Calculated properties

Compound & Symmetry & Functional & Highest Γ-point phonon frequency of the simulation cell [1/cm] \\
\hline
NaMgBN$_2$ & I-4m2, #119 & BLYP & 1665 \\
Ba$_3$Te & C2/m, #12 & PET-OMAD-S (machine-learned potential) & 113.8 \\